WC predicts that Mo1 P1 in F-43m (remark: doubtful: it includes the strain energy of another functional's geometry) has a ΔE relative to the WC-type structure of 1010 meV per atom.
PET-OMat-S (machine-learned potential) gives N1 V1 in P6_3mc a ΔE relative to the WC-type structure of 377.8 meV per atom.
WC gives epsilon-NbN (starting from the P63/mmc structure) (remark: doubtful: it includes the strain energy of another functional's geometry) a ΔE relative to the WC-type structure of 185.6 meV per atom.
TPSS gives P1 W1 in P6_3/mmc (remark: doubtful: it includes the strain energy of another functional's geometry) a ΔE relative to the WC-type structure of 69.41 meV per atom.
PET-OMAD-S (machine-learned potential) gives WC in Fm-3m a ΔE relative to the WC-type structure of 456.8 meV per atom.
rSCAN gives P1 Ta1 in I4_1md (remark: doubtful: it includes the strain energy of another functional's geometry) a ΔE relative to the WC-type structure of -6.08 meV per atom.